First-principles data

trigonal GaInNAs (11-20) in P3m1, slab thickness = 5.6 Å by DFT (PBEsol) → electron affinity χ 4.7 eV
orthorhombic GeSi5 (010) in Imm2, hydrogen-terminated film, 11.7 Å thick by DFT-LDA → electron affinity χ 3.8 eV